{"formula": "amorphous form of InGaZnO4", "case": "O atom (bonded to 3 In; 3.17 Å from the defect) at an O vacancy (charge +2; the missing O was bonded to 3 In and 1 Zn; nearest metals In at 2.1 Å, Zn at 2.2 Å, In at 2.4 Å, In at 2.9 Å and Ga at 3.0 Å)", "xc": "DFT (r2SCAN)", "remark": "such values missed their lab check; a learned potential made the glass", "oxygen-17 quadrupolar coupling C_Q [MHz]": 5.75, "EFG tensor asymmetry": 0.10}